Computed values

- N2O* → NO* + N* on EtCp-precovered Ir(111) (1.9 EtCp/nm²), slab cell with a surface area of 1.61 nm²: rev-vdW-DF2 (remark: this method missed its lab check on clean surfaces' barriers; the layer rearranges into a lower form than its reference) reverse activation barrier from the separately adsorbed products 1.65 eV
- the reaction SiH3Cl* → SiH2Cl* + H* on Si-terminated tetragonal MoSi2(112) precovered with 6.5 Br per nm², 1.24 nm² cell: r²SCAN+rVV10//rev-vdW-DF2 (remark: the same calculation in rev-vdW-DF2 missed its lab check on clean surfaces' barriers; the surface itself rearranges; the layer rearranges into a higher form than its reference, and a lower one may exist; the layer has a lower arrangement that the search missed; the barrier may be too high, as the path starts above the reactants' lowest state) reverse activation barrier from the separately adsorbed products 0.92 eV
- reaction Co(iPr-dad)2* → Co(iPr-dad)* + iPr-dad* on Co/Si-terminated CoSi(100) precovered with 15.4 Si per nm², 1.56 nm² cell, iPr-dad: 1,4-diisopropyl-1,4-diazabutadiene: rev-vdW-DF2 (remark: this method missed its lab check on clean surfaces' barriers; the surface itself rearranges; the layer rearranges into a higher form than its reference, and a lower one may exist; an adsorbed state may be short-lived; the barrier may be far too high, as the path may not begin at the reactant's lowest pose; the layer is metastable; only an estimate, as no saddle converged) reverse activation barrier from the separately adsorbed products 3.56 eV
- splitting of surface-bound Si2H6 into 2 surface-bound SiH3 fragments on molybdenum(321) with a pre-existing chlorine coverage of 7.2 atoms per nm², slab cell with a surface area of 1.11 nm²: r²SCAN+rVV10//rev-vdW-DF2 (remark: the same calculation in rev-vdW-DF2 missed its lab check on clean surfaces' barriers; the layer rearranges into a higher form than its reference, and a lower one may exist; only an estimate, as no saddle converged) reverse activation barrier from the separately adsorbed products 3.31 eV, energy of the transition state relative to the gas-phase reactant -0.95 eV
- the reaction H2O* + O* → 2 OH* on Al/Co-terminated CoAl(110) precovered with 6.6 AlCl per nm², 0.91 nm² cell: optB88-vdW//rev-vdW-DF2 (remark: the same calculation in rev-vdW-DF2 missed its lab check on clean surfaces' barriers) reverse activation barrier from the separately adsorbed products 0.53 eV, energy of the transition state less that on the clean surface, both relative to the gas 0.46 eV
- cleavage of SiCl4* into SiCl3* + Cl* on a δ-Ni2Si(100) slab (cell axes b < a < c) terminated by Ni and pre-covered by 13.4 Si per nm², slab cell with a surface area of 1.05 nm²: rev-vdW-DF2 (remark: this method missed its lab check on clean surfaces' barriers; the surface itself rearranges; the saddle is mainly another motion than the bond's breaking) reverse activation barrier from the separately adsorbed products 2.03 eV
- dissociation of adsorbed NiCl2 into adsorbed NiCl and Cl on Al/Ni-terminated NiAl(110) with 12.8 preadsorbed Al atoms per nm², slab cell with a surface area of 0.94 nm²: RPBE//rev-vdW-DF2 (remark: the surface itself rearranges) reverse activation barrier from the separately adsorbed products 0.73 eV
- the reaction HCl* → Cl* + H* on Ru(0001) precovered with 6.9 Cl per nm², 1.02 nm² cell: RPBE//rev-vdW-DF2 (remark: the saddle is mainly another motion than the bond's breaking) reverse activation barrier from the separately adsorbed products 0.84 eV
- surface reaction SiH3CH3* → SiH2CH3* + H* over PtSi(011), Si-terminated, axes b < a < c, with a preadsorbed F density of 7.6 per nm², slab cell with a surface area of 1.58 nm²: optB88-vdW//rev-vdW-DF2 (remark: the same calculation in rev-vdW-DF2 missed its lab check on clean surfaces' barriers; the surface itself rearranges; the layer rearranges into a lower form than its reference; an adsorbed state may be short-lived; the layer has a lower arrangement that the search missed; the saddle has no imaginary mode on a rigid slab; counts from the reactant's rearranged layer; the top may be too high, as its layer is in a higher form than the reactant's; may include a further rebuilding of the surface) reverse activation barrier from the separately adsorbed products 0.73 eV
- SiH3CH3* → SiH2CH3* + H* on Br-precovered, Si-terminated TaSi2(10-12) (7.9 Br/nm²), slab cell with a surface area of 1.53 nm²: optB88-vdW//rev-vdW-DF2 (remark: the same calculation in rev-vdW-DF2 missed its lab check on clean surfaces' barriers; the surface itself rearranges; the layer rearranges into a higher form than its reference, and a lower one may exist; the layer has a lower arrangement that the search missed; may include a further rebuilding of the surface; only an estimate, as no saddle converged) reverse activation barrier from the separately adsorbed products 0.95 eV
- cleavage of SiH2Cl2* into SiH2Cl* + Cl* on a Mo3Si(110) slab terminated by Si and pre-covered by 3.7 PF3 per nm², slab cell with a surface area of 1.35 nm²: RPBE//rev-vdW-DF2 (remark: the layer rearranges into a higher form than its reference, and a lower one may exist) reverse activation barrier from the separately adsorbed products 0.96 eV, energy of the transition state relative to the gas-phase reactant 1.36 eV, energy of the transition state less that on the clean surface, both relative to the gas 1.78 eV
- the reaction SiH4* → SiH3* + H* on Ni/Si-terminated NiSi(111) precovered with 1.7 CH2CHCH2 per nm², 1.16 nm² cell: rev-vdW-DF2 (remark: this method missed its lab check on clean surfaces' barriers) reverse activation barrier from the separately adsorbed products 1.29 eV, energy of the transition state relative to the gas-phase reactant -0.17 eV